surface dissociation step HCHO* + * → HCO* + H* on Al/Co-terminated CoAl(110) by harmonic transition-state theory on optB88-vdW//rev-vdW-DF2 (remark: the same calculation in rev-vdW-DF2 missed its lab check on barriers) => log10 of the forward rate constant in s⁻¹ at 200 °C 12.9, log10 of the forward rate constant in s⁻¹ at 300 °C 13.0, log10 of the forward rate constant in s⁻¹ at 400 °C 13.1, log₁₀(k_−1/s⁻¹), reverse step, per site with θ = 1 for each reacting adsorbate, T = 300 °C 7.6, log₁₀ of the surface reaction probability per collision from the gas phase at 300 °C 0.0